First-principles data

[LDA] MgCdZn₂O₄ (space group Pm), [001] axis strained uniaxially by +2%: volume = 12.5 Å³ per atom
[PET-MAD-S 1.6 (machine-learned potential)] GeWO₅ (space group I4mm), at p = 1.5 GPa: volume = 15.8 Å³ per atom
[vdW-DF-cx] RbNbF3 (space group Pm-3m), at 12 GPa: volume = 14.3 Å³ per atom
[PBEsol] PtNiAgCu5 (space group Pmm2), -0.75% uniaxial strain along [001]: volume = 12.4 Å³ per atom